Computed values

crystal & space group & case & method & γ$_{surf}$ [J/m^2] \\
\hline
triclinic CsScWO$_{3}$F$_{4}$ & P1 & (001)-oriented surface & r²SCAN+rVV10 & 0.25 \\